Calculated properties

Experiment gives Pd (Fm-3m) a bulk modulus of 182 GPa (293 K).
Q: What does MEAM (force field) give for Pd (remark: doubtful: the differences between the cells may be largely numerical noise or rounding)?
A: The bulk modulus is 196 GPa.

Q: What does DFT-HSE06 give for La4SnAsTe2 (P2/m)?
A: The bulk modulus is 57 GPa.

Q: What does PET-OMat-S (machine-learned potential) give for SnWS4 (P-4m2)?
A: The bulk modulus is 55 GPa.

Task: estimate the PET-OMat-S (machine-learned potential) result for Li2InGaTe4 (I-42m).
Answer: bulk modulus 26 GPa

Q: What does DFT-PBEsol give for Y2CoPt3Si4 (P-4m2)?
A: The bulk modulus is 166 GPa.

Task: estimate the PET-OMat-S (machine-learned potential) result for Nb2MnIr2NiAl2 (P-4m2).
Answer: bulk modulus 205 GPa

Q: What does DFT-HSE06 give for SrY2S4 (P2/m)?
A: The bulk modulus is 50 GPa.

Q: What does rVV10 give for ZrTaSTe3 (P3m1)?
A: The bulk modulus is 34 GPa.

Task: estimate the PET-OMat-S (machine-learned potential) result for Ti2FeCu9 (P4/mmm) (on the lattice of Ti2FeNi9).
Answer: bulk modulus 216 GPa

Task: estimate the DFT-HSE06 result for TiTaNiGa5 (P4/mmm) (at the lattice parameters of TiTaNiAl5) (remark: doubtful).
Answer: bulk modulus 128 GPa

Q: What does DFT-r2SCAN give for CaP2GeO6 (R-3) (remark: doubtful: the cell's symmetry or starting geometry may have kept it from a lower structure)?
A: The bulk modulus is 68 GPa.

Task: estimate the PET-OMAD-S (machine-learned potential) result for BaCa3Se4 (Imma).
Answer: bulk modulus 46 GPa

Task: estimate the DFT-HSE06 result for CaCu6Si2 (P4/mmm).
Answer: bulk modulus 104 GPa

Task: estimate the PET-OMat-S (machine-learned potential) result for CoLi7 (Fm-3m) (remark: not the ground state).
Answer: bulk modulus 17 GPa

Task: estimate the vdW-DF result for cubic Laves phase NbCo2.
Answer: bulk modulus 220 GPa

Q: What does DFT-PBEsol give for Hf4MnPd3 (P4/mmm) (on the lattice of Ti4MnPd3)?
A: The bulk modulus is 300 GPa.

Q: What does DFT-PBEsol give for SrCoCuZn (R3m) (remark: doubtful: the cell is unstable against strain in DFT)?
A: The bulk modulus is 66 GPa.

Q: What does PET-OMat-S (machine-learned potential) give for Rh2Ga2Sn (P-3m1)?
A: The bulk modulus is 119 GPa.

Q: What does BLYP+D3 give for GeGaSbSe (P3m1) (remark: doubtful: it relaxed to a cell whose proportions differ from the given one's by over 8%)?
A: The bulk modulus is 33 GPa.

Task: estimate the DFT-PBEsol result for YTaN2O (Ima2).
Answer: bulk modulus 225 GPa

Q: What does DFT-PBEsol give for AuAg2 (Immm)?
A: The bulk modulus is 137 GPa.

Task: estimate the PET-MAD-S 1.6 (machine-learned potential) result for TaZr2SiGe (Pmc21).
Answer: bulk modulus 131 GPa

Task: estimate the PET-OMat-S (machine-learned potential) result for FeRhNi4 (Amm2).
Answer: bulk modulus 171 GPa

Task: estimate the SevenNet-l3i5 (machine-learned potential) result for NaRhF6 (R-3).
Answer: bulk modulus 9 GPa

Task: estimate the MACE-MPA-0 (machine-learned potential) result for Mg2GeS4 (P-3m1) (at the lattice parameters of Mg2SiS4).
Answer: bulk modulus 63 GPa

Q: What does DFT-HSE06 give for Ba2Sc2O5 (P4/mmm) (at p = 20 GPa)?
A: The bulk modulus is 194 GPa.

Q: What does PET-OMAD-S (machine-learned potential) give for Mg3MoO6 (C2/m)?
A: The bulk modulus is 137 GPa.

Q: What does DFT-PBEsol give for Sn4C5 (C2/m)?
A: The bulk modulus is 122 GPa.

Q: What does MACE-MPA-0 (machine-learned potential) give for CsGeBiI6 (P-31m)?
A: The bulk modulus is 8 GPa.

Q: What does PET-OMAD-S (machine-learned potential) give for Hg2Cd2S2TeSe (P1)?
A: The bulk modulus is 51 GPa.

Task: estimate the PET-MAD-S 1.6 (machine-learned potential) result for CdSr4O5 (C2/m).
Answer: bulk modulus 94 GPa

Task: estimate the PET-OMat-S (machine-learned potential) result for Cd3SbI3 (Pm-3m).
Answer: bulk modulus 31 GPa